DFT results

Calculations on the (111) surface plane of ZnNiC4N4 [P42/mcm, no. 132] (top layer a half-occupied layer of Ni, then ZnCN) with r²SCAN yield a filled surface-state position with respect to the VB maximum of 2.03 eV, an unoccupied surface-state position below the conduction band edge of 1.24 eV and a direction-averaged surface stress (tensile positive) of -0.3 N/m.
Calculations on the (110) surface plane of Nb2Bi2SrO9 [Cmc21, no. 36] (top layer O, then O, Bi and NbO) with r²SCAN yield a filled surface-state position with respect to the VB maximum of 0.17 eV and a direction-averaged surface stress (tensile positive) of -0.2 N/m.
Calculations on the (10-1) surface plane of YNa3Br6 [P21/c, no. 14] (top layer Br, then Br) with r2SCAN+rVV10 yield a filled surface-state position with respect to the VB maximum of 0.27 eV and a direction-averaged surface stress (tensile positive) of 0.0 N/m.
With r²SCAN, we obtain for the (110) surface plane of wolframite-type WMgO4 [P2/c, no. 13] (top layer 2 O, then MgW) a filled surface-state position with respect to the VB maximum of 0.13 eV and a direction-averaged surface stress (tensile positive) of 1.3 N/m.
Calculations on the (010) surface of CaVO3 [P-1] (ending in O over VO) with r2SCAN+U yield a filled surface-state position with respect to the VB maximum of 0.32 eV and a direction-averaged surface stress (tensile positive) of -1.0 N/m.
Calculations on the (100) surface plane of NbCaF6 [C2/m, no. 12] (top layer F, then CaNbF4) with r²SCAN yield a filled surface-state position with respect to the VB maximum of 0.36 eV and a direction-averaged surface stress (tensile positive) of 0.2 N/m.
With r2SCAN+rVV10, we obtain for the (100) surface plane of BiMgSr2Sb [Cmc21, no. 36] (top layer BiMgSr2Sb, then BiMgSr2Sb) a filled surface-state position with respect to the VB maximum of 0.13 eV, an unoccupied surface-state position below the conduction band edge of 0.14 eV and a direction-averaged surface stress (tensile positive) of 0.1 N/m.
With r2SCAN+rVV10, we obtain for the (20-1) surface plane of Ag3CsSe2 [C2/m, no. 12] (top layer Ag, then AgSe) a filled surface-state position with respect to the VB maximum of 0.38 eV and a direction-averaged surface stress (tensile positive) of -0.6 N/m.
Calculations on the (010) surface plane of olivine-type SnMg2Se4 (top layer a half-occupied layer of MgSe2, then MgSnSe2) with r2SCAN+rVV10 yield a filled surface-state position with respect to the VB maximum of 0.59 eV and a direction-averaged surface stress (tensile positive) of -0.2 N/m.
With r²SCAN, we obtain for the (010) surface plane of β-Cu4BaS3 (top layer Ba, then 2 S) a filled surface-state position with respect to the VB maximum of 0.19 eV and a direction-averaged surface stress (tensile positive) of -0.7 N/m.
Calculations on the (10-1) surface plane of Bi2S6O21 [P-1, no. 2] (top layer O, then O (out of S2O2), O, O, S2O (out of S2O2) and 2 O) with r²SCAN yield a filled surface-state position with respect to the VB maximum of 0.20 eV, an unoccupied surface-state position below the conduction band edge of 0.36 eV and a direction-averaged surface stress (tensile positive) of 0.5 N/m.
Calculations on the (100) surface of AgGaGeSe4 [I-4] (ending in half a plane of Se over half a plane of Se and AgGaGe) with r2SCAN+rVV10 yield a filled surface-state position with respect to the VB maximum of 0.43 eV and a direction-averaged surface stress (tensile positive) of -0.1 N/m.
With r2SCAN+rVV10, we obtain for the (01-1) surface plane of C2H7GdO8S [P-1, no. 2] (top layer H (out of HO), then H (out of GdC2H2O2), O, O, H, H, H, GdC2HO2 (out of GdC2H2O2), O (out of HO) and O) a filled surface-state position with respect to the VB maximum of 0.12 eV and a direction-averaged surface stress (tensile positive) of 0.3 N/m.
With r²SCAN, we obtain for the (110) surface plane of cubic K2SiF6 (top layer 2 F, then K2SiF2) a filled surface-state position with respect to the VB maximum of 0.34 eV, an unoccupied surface-state position below the conduction band edge of 0.28 eV and a direction-averaged surface stress (tensile positive) of 0.0 N/m.
Calculations on the (131) surface plane of Ta2ZnO6 [Pbcn, no. 60] (top layer 2 O, then O and 2 O) with r²SCAN yield a filled surface-state position with respect to the VB maximum of 0.36 eV and a direction-averaged surface stress (tensile positive) of 1.5 N/m.
With r²SCAN, we obtain for the (0001) surface plane of BaAl2O7B2 [R32, no. 155] (top layer a half-occupied layer of Ba, then O3B) a filled surface-state position with respect to the VB maximum of 0.35 eV and a direction-averaged surface stress (tensile positive) of -1.6 N/m.
Calculations on the (001) surface plane of CuCaP2O7 [P21/c, no. 14] (top layer O, then Ca) with r²SCAN yield a filled surface-state position with respect to the VB maximum of 0.17 eV, an unoccupied surface-state position below the conduction band edge of 0.16 eV and a direction-averaged surface stress (tensile positive) of 0.0 N/m.
With r2SCAN+rVV10, we obtain for the (201) surface of stibnite Sb2S3 [Pnma] (ending in S over 2 Sb) a filled surface-state position with respect to the VB maximum of 0.10 eV, an unoccupied surface-state position below the conduction band edge of 0.14 eV and a direction-averaged surface stress (tensile positive) of 0.2 N/m.
Calculations on the (11-1) surface of BaSb2F8 [C2/m] (ending in F over 2 F) with r2SCAN+rVV10 yield a filled surface-state position with respect to the VB maximum of 0.16 eV and a direction-averaged surface stress (tensile positive) of -1.0 N/m.
Calculations on the (110) surface plane of Ba(OH)2·H2O [Pmc21, no. 26] (top layer H (out of OH), then O (out of OH), OH and BaH) with r2SCAN+rVV10 yield a filled surface-state position with respect to the VB maximum of 0.36 eV, an unoccupied surface-state position below the conduction band edge of 0.23 eV and a direction-averaged surface stress (tensile positive) of 0.3 N/m.
Calculations on the (110) surface plane of double perovskite WMnBa2O6 (top layer 2 O, then Ba2MnWO2) with r2SCAN+U yield a filled surface-state position with respect to the VB maximum of 0.44 eV and a direction-averaged surface stress (tensile positive) of 0.9 N/m.
Calculations on the (110) surface plane of YNaO2 [C2/c, no. 15] (top layer Na, then O) with r²SCAN yield a filled surface-state position with respect to the VB maximum of 0.21 eV, an unoccupied surface-state position below the conduction band edge of 1.60 eV and a direction-averaged surface stress (tensile positive) of -0.8 N/m.
Calculations on the (001) surface of Zn(NO3)2·2H2O [P21/c] (ending in 2 O over N) with r2SCAN+rVV10 yield a filled surface-state position with respect to the VB maximum of 0.68 eV and a direction-averaged surface stress (tensile positive) of 0.3 N/m.
Calculations on the (001) surface of CeY3S6 [P21/m] (ending in S over YS) with r²SCAN yield a filled surface-state position with respect to the VB maximum of 0.13 eV and a direction-averaged surface stress (tensile positive) of 0.6 N/m.
Calculations on the (001) surface plane of chalcopyrite MgSiAs2 (top layer a half-occupied layer of As, then MgSi) with r²SCAN yield a filled surface-state position with respect to the VB maximum of 0.43 eV, an unoccupied surface-state position below the conduction band edge of 0.48 eV and a direction-averaged surface stress (tensile positive) of 1.2 N/m.
With r²SCAN, we obtain for the (10-14) surface plane of GaF3 [R-3c, no. 167] (top layer F, then GaF) a filled surface-state position with respect to the VB maximum of 1.68 eV and a direction-averaged surface stress (tensile positive) of -0.2 N/m.
Calculations on the (001) surface plane of SmKF4 [Pnma, no. 62] (top layer K, then F) with r²SCAN yield a filled surface-state position with respect to the VB maximum of 0.25 eV and a direction-averaged surface stress (tensile positive) of 0.1 N/m.
With r²SCAN, we obtain for the (110) surface of KH [Fm-3m] (ending in KH over KH) a filled surface-state position with respect to the VB maximum of 0.54 eV and a direction-averaged surface stress (tensile positive) of 0.1 N/m.
With r2SCAN+U, we obtain for the (11-3) surface plane of FeCuY2O6 [P21/c, no. 14] (top layer O, then 3 O) a filled surface-state position with respect to the VB maximum of 0.26 eV, an unoccupied surface-state position below the conduction band edge of 0.11 eV and a direction-averaged surface stress (tensile positive) of 2.4 N/m.
Calculations on the (111) surface of Ca3ZnO4 [P4/mmm] (ending in CaO over CaO and ZnO and, on the other side, ending in CaO over ZnO) with r²SCAN yield a filled surface-state position with respect to the VB maximum of 0.40 eV and a mean tensile surface stress averaged over in-plane directions of 0.2 N/m.
Calculations on the (010) surface plane of MoNiO4 [Cmcm, no. 63] (top layer 2 O, then Mo) with r2SCAN+U yield a filled surface-state position with respect to the VB maximum of 0.49 eV and a direction-averaged surface stress (tensile positive) of 1.1 N/m.
With r2SCAN+U, we obtain for the (11-20) surface plane of grattarolaite (Fe3O7P) [R3m, no. 160] (top layer a half-occupied layer of FeO, then a half-occupied layer of FeO and O) a filled surface-state position with respect to the VB maximum of 0.31 eV, an unoccupied surface-state position below the conduction band edge of 0.47 eV and a direction-averaged surface stress (tensile positive) of -0.8 N/m.